With r²SCAN, we obtain for La2Rh (space group R-3m, no. 166) a formation energy from the elements of -0.60 eV per atom. With r²SCAN, we obtain for Ru2Al3 (space group P-3m1, no. 164) a ρ(300 K) of 20.9 μΩ cm. With BEEF-vdW, we obtain for AgTaCl6 (space group R-3, no. 148) (+1.5% biaxial strain in the (0001) plane) (remark: without LO-TO splitting) a highest-frequency Γ mode without LO–TO splitting of 356 1/cm. Calculations on Mn4Rh4BiSb3 (space group P-43m) with GGA-PBEsol yield a bulk modulus K of 125 GPa.